Calculations on FeNi$_{2}$Zn (space group P4/mmm) with DFT-PBEsol yield a phonon-limited resistivity along the most conductive direction at 300 K of 4.12 micro-ohm cm, an average phonon-limited current spin polarization of 75 %, an abs(mean current spin polarization), e–ph scattering only of 75 % and a max. current spin polarization P$_{max}$ over all directions (e–ph scattering only) of 82 %.
Calculations on the (021) surface of Cu$_{13}$Al$_{2}$SnS$_{16}$ (space group Pmm2) with DFT (r2SCAN) yield a γ$_{surf}$ of 0.46 J/m².
Calculations on CsCu$_{2}$NbTe$_{4}$ (space group C2) (temperature: 300, bands: hse06, carriers: electrons, doping: 19) with phonons at Γ and the response to a field (r2SCAN+rVV10) yield an ε$_{static}$ as supplied to AMSET of 9.0 and an effective energy of the polar optical phonons of 9 meV.
With r2SCAN+rVV10, we obtain for the (100) surface of CdTeO3 (space group Pbca) a VBM depth below vacuum of 6.49 eV.
With hybrid DFT (HSE06), we obtain for BeRuNOF$_{5}$ (space group P$\bar{1}$) a computed E$_{g}$ (direct) of 4.30 eV.
With DFT (r2SCAN), we obtain for Ca5SnSi2O8I4 (space group P1) a bulk modulus of 36 GPa.
Calculations on SrMg2Mo3O12 (space group R-3c) with DFT (r2SCAN) yield a formation energy per atom of -2.55 eV/atom.
With DFT (r2SCAN), we obtain for the (103) surface of NaPtAlO4 (space group Imma) (remark: may be polar) a γ$_{surf}$ of 1.63 J/m².
With DFT (r2SCAN), we obtain for the (10$\bar{1}$1) surface of scandium monosulfide (ScS) (space group P6$_{3}$/mmc) a work function φ of 3.55 eV.
With DFT (r2SCAN), we obtain for monoclinic tungsten dioxide a crystal density of 10.77 g/cm^3, a formation energy ΔE$_{cp}$ relative to the most competing phases of 7 meV per atom, a cohesive energy E$_{c}$ of 6.63 eV/atom and a density of states at the Fermi energy of 0.13 per eV per atom. As measured, it has a density of 10.8 g/cm³ and a cohesive energy of 6.71 eV per atom (heats of formation).
Calculations on Sc$_{3}$MgC (space group Pm$\bar{3}$m) with DFT (LDA) yield a formation energy per atom of -0.34 eV/atom.
Calculations on dicobalt phosphide (Co$_{2}$P) (space group P$\bar{6}$) with DFT (r2SCAN) yield a maximum atomic magnetic moment μ$_{max}$ of 1.22 μ_B, a saturation magnetisation μ_0M_s of 0.00 T and a magnitude of the spin polarisation of the Fermi-level density of states of 0.00 %.